Computed values

1. Si(110)/SiO₂/HfO₂ stack, O atom (bonded to 2 Si at 1.61 to 1.62 Å with an angle of 120°; 2.4 Å into the amorphous SiO2 from the Si/SiO2 interface at the channel's upper face) in a stack: PBEsol ΔSCF on HSE06 geometries (remark: atoms' shifts narrowly missed their lab check; one small model of the interface) core-level O 1s binding-energy shift (relative to the mean line inside the amorphous SiO2 on the channel's upper face) 0.07 eV, initial-state part of the O 1s shift (relative to the mean line inside the amorphous SiO2 on the channel's upper face) 0.02 eV, final-state (screening) part of the O 1s shift (relative to the mean line inside the amorphous SiO2 on the channel's upper face) 0.05 eV
2. all-amorphous Al₂O₃-on-SiO₂ stack, O atom (bonded to 1 Si at 1.66 Å and 2 Al at 1.90 to 1.92 Å; 2.4 Å from the defect's centre; 0.2 Å into the amorphous SiO2 from the interface) at an O vacancy (charge 0; 1.2 Å into the amorphous Al2O3 from the interface) in a stack: HSE06 ΔSCF (remark: atoms' shifts narrowly missed their lab check; one small model of the interface) core-level O 1s binding-energy shift (relative to the same atom without the defect) -0.01 eV
3. fluorinated (001)-oriented m-HfO₂ slab with 7.6 bridge-bonded F atoms per nm², O atom (bonded to H and C, and to Hf of the surface; donating an H bond to O) of intact adsorbed MeOH, θ = 0.95 nm⁻²: HSE06 ΔSCF on r2SCAN+rVV10 geometries (remark: not checked against measurements; one of several forms of this termination; the surface is metastable, as it has a lower form) core-level O 1s binding-energy shift (relative to O bonded to H and C in gaseous MeOH) 0.33 eV
4. monoclinic HfO₂(001)/amorphous SiO₂ stack, O atom (bonded to 3 Hf at 2.04 to 2.14 Å; 1.8 Å into the monoclinic HfO2 from the interface) in a stack: HSE06 ΔSCF (remark: atoms' shifts narrowly missed their lab check; one small model of the interface) core-level O 1s binding-energy shift (relative to the mean line inside the monoclinic HfO2) -0.09 eV
5. rutile SnO2 (P42/mnm), Ta on Sn's site next to a vacancy of Sn, charge -3, atom: O with 1 Ta at 1.83 Å and 1 Sn at 1.99 Å, 1.8 Å from the defect: PBEsol ΔSCF on r2SCAN geometries (remark: such values missed their lab check) core-level O 1s binding-energy shift (relative to the perfect crystal) -1.47 eV
6. amorphous InGaZnO4 of low density (5.24 g/cm³), O atom (of a hydroxyl; neighbours Ga at 1.88 Å (which has 4 O), In at 2.17 Å (5 O); H at 0.977 Å; 0.98 Å from the defect) at interstitial H (charge +1; as a hydroxyl; nearest metals Ga at 2.3 Å, Zn at 2.5 Å, In at 2.6 Å, Ga at 2.8 Å and Zn at 3.4 Å): LAK ΔSCF on r2SCAN geometries (remark: a learned potential made the glass; includes a lasting rearrangement of the glass; without the cell's charged background, about 0.2 eV higher per unit of positive charge) core-level O 1s binding-energy shift (relative to its element's mean in the defect-free film) 2.09 eV
7. Mo(110)/a-SiO₂/Mo(110) MIM structure with 1.8 added oxygen atoms per nm², O atom (bonded to 2 Si at 1.64 to 1.70 Å with an angle of 102°; 3.6 Å from the defect's centre; 3.2 Å into the amorphous SiO2 from the electrode's outer plane) at Cl on O's site (2.0 Å into the amorphous SiO2 from the electrode's outer plane) in a stack: r2SCAN ΔSCF (remark: atoms' shifts narrowly missed their lab check; one small model of the interface; the stack has a lower, rebuilt form; includes a wider rearrangement of the stack; atoms move off their sites) core-level O 1s binding-energy shift (relative to the same atom without the defect) -1.24 eV
8. metal-insulator-metal stack of monoclinic (010) HfO₂ with (001) TiN electrodes and an additional oxygen dose of 3.7 × 10¹⁴ atoms/cm², added O atom (bonded to 2 Hf at 2.03 to 2.17 Å and 2 Ti at 2.07 to 2.51 Å; 2.0 Å into the monoclinic HfO2(010) from the electrode's outer plane) at interstitial O (2.0 Å into the monoclinic HfO2(010) from the electrode's outer plane) in a stack: r2SCAN ΔSCF (remark: atoms' shifts narrowly missed their lab check; one small model of the interface; includes a wider rearrangement of the stack; the shift's zero is unsure by a few tenths of an eV) core-level O 1s binding-energy shift (relative to the mean line 3 to 5.5 Å from the metal in the monoclinic HfO2(010) without the defect) -0.71 eV
9. clean Rh(111), O atom (bonded to S) of intact adsorbed SO2, θ = 1.01 nm⁻²: PBEsol ΔSCF on r2SCAN+rVV10 geometries (remark: not checked against measurements) core-level O 1s binding-energy shift (relative to O bonded to S in gaseous SO2, after adding the adsorbate-free surface's work function) -4.56 eV
10. amorphous HfO2 on amorphous Al2O3, O atom (bonded to 3 Hf at 1.97 to 2.17 Å; 2.1 Å from the defect's centre; 2.2 Å into the amorphous HfO2 from the interface) at an O vacancy (charge 0; 4.1 Å into the amorphous HfO2 from the interface) in a stack: HSE06 ΔSCF (remark: atoms' shifts narrowly missed their lab check; one small model of the interface) core-level O 1s binding-energy shift (relative to the same atom without the defect) 0.09 eV
11. all-amorphous HfO₂-on-InGa₃Zn₂O₈ stack, O atom (bonded to 2 Ga at 1.79 to 2.01 Å and 1 In at 2.14 Å; 3.7 Å from the defect's centre; 2.4 Å into the amorphous InGa3Zn2O8 from the interface) at an O vacancy (charge 0; 4.1 Å into the amorphous InGa3Zn2O8 from the interface) in a stack: r2SCAN ΔSCF on HSE06 geometries (remark: atoms' shifts narrowly missed their lab check; one small model of the interface; includes a wider rearrangement of the stack) core-level O 1s binding-energy shift (relative to the same atom without the defect) -0.40 eV
12. amorphous Ga-Zn mixed oxide with a molar Ga-to-Zn ratio of 1:2, O atom (neighbours Ga at 1.87 Å (which has 4 O), Zn at 1.95 Å (4 O), Zn at 2.01 Å (4 O), Zn at 2.05 Å (4 O)), defect-free quenched configuration #1: HSE06 ΔSCF on r2SCAN geometries (remark: not checked against measurements; a learned potential made the glass) core-level O 1s binding-energy shift (relative to its element's mean in the defect-free film) 0.48 eV
13. TiN(111)/orthorhombic Hf₀.₅Zr₀.₅O₂/TiN(111) stack with 5.6 additional O atoms per nm², O atom (bonded to 1 Ti at 1.92 Å and 2 Zr at 2.01 to 2.07 Å; 1.9 Å into the orthorhombic Hf0.5Zr0.5O2 from the electrode's outer plane that the polarization points away from) in a stack: r2SCAN ΔSCF (remark: atoms' shifts narrowly missed their lab check; one small model of the interface; the oxide has a head-to-head domain wall; the shift's zero is unsure by a few tenths of an eV) core-level O 1s binding-energy shift (relative to the mean line 3 to 5.5 Å from the metal in the orthorhombic Hf0.5Zr0.5O2) -1.45 eV
14. amorphous In-Ga-Zn-O (In:Ga:Zn = 10:1:1), O atom (of those within 4 Å) whose 1s level changes most at an O vacancy (charge 0): r2SCAN ΔSCF (remark: not checked against measurements; a learned potential made the glass; most sites may ionize in a larger cell; some sites include a lasting rearrangement of the glass) core-level O 1s binding-energy shift (relative to its element's mean in the defect-free film, mean over 14 sites) 0.09 eV, core-level O 1s binding-energy shift (relative to its element's mean in the defect-free film, lowest of 14 sites) -0.57 eV, core-level O 1s binding-energy shift (relative to its element's mean in the defect-free film, highest of 14 sites) 0.55 eV, scatter (1σ) of the core-level O 1s binding-energy shift (over 14 sites) 0.40 eV, core-level O 1s binding-energy shift (relative to its element's mean in the defect-free film, mean over the 3 sites where it's bonded to 2 In and 1 Ga) 0.37 eV, core-level O 1s binding-energy shift (relative to its element's mean in the defect-free film, mean over the 5 sites where it's bonded to 4 In) 0.02 eV
15. amorphous In-Zn oxide (In:Zn = 1:5), O atom (neighbours Zn at 1.95 Å (which has 4 O), Zn at 2.03 Å (4 O), Zn at 2.07 Å (4 O), In at 2.14 Å (4 O); 2.54 Å from the defect) at an O vacancy holding one H (charge +1; as H on metal; the missing O was bonded to 1 In and 4 Zn; nearest metals Zn at 1.8 Å, Zn at 2.2 Å, In at 2.2 Å, Zn at 2.6 Å and Zn at 2.7 Å): r2SCAN ΔSCF (remark: not checked against measurements; a learned potential made the glass; without the cell's charged background, about 0.2 eV higher per unit of positive charge) core-level O 1s binding-energy shift (relative to its element's mean in the defect-free film) 0.19 eV
16. bare Cu(111), O atom (bonded to H and C, and to Cu of the surface) of intact adsorbed iPrOH, coverage 1.14 per nm²: r2SCAN ΔSCF on r2SCAN+rVV10 geometries (remark: not checked against measurements) core-level O 1s binding-energy shift (relative to O bonded to H and C in gaseous iPrOH, after adding the adsorbate-free surface's work function) -0.95 eV, initial-state part of the O 1s shift (relative to O bonded to H and C in gaseous iPrOH, after adding the adsorbate-free surface's work function) 2.02 eV, final-state (screening) part of the O 1s shift (relative to O bonded to H and C in gaseous iPrOH, after adding the adsorbate-free surface's work function) -2.97 eV
17. amorphous In-Ga-Zn-O (In:Ga:Zn = 2:1:2), O atom (neighbours Ga at 1.90 Å (which has 3 O), In at 2.21 Å (5 O), In at 2.35 Å (6 O), In at 2.41 Å (6 O); 2.64 Å from the defect) at interstitial H (charge -1; as H on metal; nearest metals Ga at 1.6 Å, Ga at 2.1 Å, Zn at 2.9 Å, Ga at 3.2 Å and Ga at 3.2 Å): r2SCAN ΔSCF (remark: not checked against measurements; a learned potential made the glass; usually not the lowest form at this charge; without the cell's charged background, about 0.2 eV higher per unit of positive charge) core-level O 1s binding-energy shift (relative to its element's mean in the defect-free film) -0.14 eV
18. anatase TiO₂ (I4₁/amd, No. 141), defect pair of an O vacancy and Ti-site Al, charge +1, atom: O with 1 Al at 1.85 Å and 2 Ti at 1.92 Å, 1.9 Å from the defect: PBEsol ΔSCF on r2SCAN geometries (remark: such values missed their lab check; HSE06 may give another structure) core-level O 1s binding-energy shift (relative to the perfect crystal) 0.10 eV
19. amorphous In-Ga-Zn-O (In:Ga:Zn = 4:1:1), hydroxyl's O at an O vacancy holding two H (charge +2): LAK ΔSCF on r2SCAN geometries (remark: a learned potential made the glass; without the cell's charged background, about 0.2 eV higher per unit of positive charge; some sites include a lasting rearrangement of the glass) core-level O 1s binding-energy shift (relative to its element's mean in the defect-free film, mean over 4 sites) 1.55 eV, core-level O 1s binding-energy shift (relative to its element's mean in the defect-free film, lowest of 4 sites) 1.38 eV, core-level O 1s binding-energy shift (relative to its element's mean in the defect-free film, highest of 4 sites) 1.96 eV
20. monoclinic Ga₂O₃, Ga-site Y, charge 0, on the Ga site with 6 O at 1.94 to 2.07 Å, atom: O with 2 Ga at 1.82 Å and 1 Y at 2.14 Å, 2.1 Å from the defect: r2SCAN ΔSCF (remark: such values missed their lab check) core-level O 1s binding-energy shift (relative to the same site in the perfect crystal) -0.30 eV, core-level O 1s binding-energy shift (relative to the mean over O's sites in the perfect crystal) -0.18 eV, initial-state part of the O 1s shift (relative to the same site in the perfect crystal) -0.40 eV, final-state (screening) part of the O 1s shift (relative to the same site in the perfect crystal) 0.10 eV
21. all-amorphous HfO₂-on-InGaZnO₄ stack, O atom (bonded to 3 Ga at 1.88 to 2.00 Å; 2.9 Å from the defect's centre; 4.8 Å into the amorphous InGaZnO4 from the interface) at an O vacancy (charge 0; 6.5 Å into the amorphous InGaZnO4 from the interface) in a stack: r2SCAN ΔSCF on HSE06 geometries (remark: atoms' shifts narrowly missed their lab check; one small model of the interface) core-level O 1s binding-energy shift (relative to the mean line inside the amorphous InGaZnO4 without the defect) 0.70 eV
22. amorphous In-Zn mixed oxide with a molar In-to-Zn ratio of 1:1, O atom (of a hydroxyl; neighbours Zn at 1.98 Å (which has 5 O), In at 2.24 Å (5 O); H at 0.999 Å; 1.0 Å from the defect) at interstitial H (charge -1; as a hydroxyl; nearest metals Zn at 2.4 Å, Zn at 2.4 Å, Zn at 2.5 Å, In at 2.7 Å and In at 3.0 Å): HSE06 ΔSCF on r2SCAN geometries (remark: a learned potential made the glass; it may ionize in a larger cell; metals trap two of the electrons, and in HSE06 such forms are almost never as stable as charge +1; without the cell's charged background, about 0.2 eV higher per unit of positive charge) core-level O 1s binding-energy shift (relative to its element's mean in the defect-free film) 0.04 eV
23. tetragonal SrTiO₃ (I4/mcm, No. 140), O vacancy, charge +2, on the O site with 2 Ti at 1.96 Å and 4 Sr at 2.76 Å, atom: O with 2 Ti at 1.78 to 2.08 Å and 4 Sr at 2.78 to 2.83 Å, 3.9 Å from the defect: r2SCAN ΔSCF (remark: such values missed their lab check) core-level O 1s binding-energy shift (relative to the same site in the perfect crystal) 0.83 eV, core-level O 1s binding-energy shift (relative to the mean over O's sites in the perfect crystal) 0.84 eV, initial-state part of the O 1s shift (relative to the same site in the perfect crystal) 0.73 eV, final-state (screening) part of the O 1s shift (relative to the same site in the perfect crystal) 0.10 eV
24. clean Ru(0001), O atom (in CO; bonded to C) of reacted COS (split into CO (on Ru) and S (on Ru)), θ = 0.99 nm⁻²: RPBE ΔSCF on r2SCAN+rVV10 geometries (remark: not checked against measurements; other products may be lower) core-level O 1s binding-energy shift (relative to O bonded to C in gaseous COS, after adding the adsorbate-free surface's work function) -3.71 eV